[r2SCAN ΔSCF on r2SCAN+rVV10 geometries] clean Si(100)-p(2×2) surface with asymmetric dimers, surface Si atom (bonded to 3 Si, and to C of the adsorbate; 0.2 Å below the adsorbate-free surface's top heavy atom) beside reacted AlMe3 (split into C2H6Al (on Si) and CH3 (on Si)), surface coverage 0.85 nm⁻² (remark: its lab check passed, but had no case like this; other products may be lower): binding energy E_b of the silicon 2p3/2 level with respect to the vacuum level of the surface without adsorbates (calibrated to one measured line) = 104.47 eV, Si 2p3/2 CLS relative to the substrate component = 0.23 eV, Si 2p3/2 initial-state shift vs. the substrate line = 0.02 eV, final-state contribution to the Si 2p3/2 core-level shift relative to the substrate peak = 0.21 eV
[r2SCAN ΔSCF on r2SCAN+rVV10 geometries] dried non-crystalline SiO2 with strained, surface-exposed Si and free OH at an areal density of 1.4 nm⁻², surface Si atom (bonded to 4 O, and to O of the adsorbate; 1.1 Å below the adsorbate-free surface's top heavy atom; one of 2 alike) beside intact adsorbed Hf(OMe)4, surface coverage 0.69 nm⁻² (remark: its lab check passed, but had no case like this; one small patch, and a learned potential made the glass; the surface is metastable, as it has a lower form; at best metastable, as a reacted form is lower): binding energy E_b of the silicon 2p3/2 level with respect to the vacuum level of the surface without adsorbates (calibrated to one measured line) = 109.17 eV, Si 2p3/2 CLS relative to the substrate component = 0.36 eV, Si 2p3/2 initial-state shift vs. the substrate line = 0.61 eV, final-state contribution to the Si 2p3/2 core-level shift relative to the substrate peak = -0.25 eV
[PBEsol ΔSCF on r2SCAN+rVV10 geometries] pristine CoSi2(111) terminated by a complete Si–Co–Si triple layer, surface Si atom (bonded to 2 Co and 2 Si, and to S of the adsorbate; level with the adsorbate-free surface's top heavy atom; one of 2 alike) beside adsorbed atomic S, surface coverage 0.91 nm⁻² (remark: its lab check passed, but had no case like this; a bond of the surface opens): silicon 2p3/2 electron binding energy below the Fermi level after calibration against a single experimental peak = 99.45 eV, Si 2p3/2 CLS relative to the substrate component = -0.12 eV
[PBEsol ΔSCF on r2SCAN+rVV10 geometries] clean NiSi(010) surface (indexed in Pnma with b as the shortest axis), surface Si atom (bonded to 4 Ni and Si, and to Cl of the adsorbate; level with the adsorbate-free surface's top heavy atom) beside intact adsorbed AlMe2Cl, surface coverage 0.89 nm⁻² (remark: its lab check passed, but had no case like this; the thin slab distorts; the surface is metastable, as it has a lower form; at best metastable, as a reacted form is lower): silicon 2p3/2 electron binding energy below the Fermi level after calibration against a single experimental peak = 100.35 eV, Si 2p3/2 CLS relative to the substrate component = 0.59 eV